Simulation summary

GaBP2 (P-4m2) | WC (remark: doubtful: it includes the strain energy of another functional's geometry) | enthalpy of mixing ΔH_mix from the F-43m end members BP and GaP 219.6 meV/atom